First-principles data

formula & case & method & remark & smallest bonded Zr–N distance [angstrom] & d$_{max}$(Zr–N) [angstrom] & r(Zr_ads–O_surf) [angstrom] & z coordinate relative to the highest non-hydrogen atom of the slab without adsorbate [angstrom] \\
\hline
β-Si$_{3}$N$_{4}$(0001) (6.0 OH/nm², 6.0 NH/nm²) & Zr atom (in C8H25N4Zr; bonded to 4 N, and to O of the surface) of reacted Zr(NMe2)4 (turned into C8H25N4Zr (with H from the slab, on O)), adsorption density 0.67 nm⁻² & r2SCAN+rVV10 & the surface is metastable, as it has a lower form; other products may be lower & 2.02 & 2.38 & 2.16 & 2.1 \\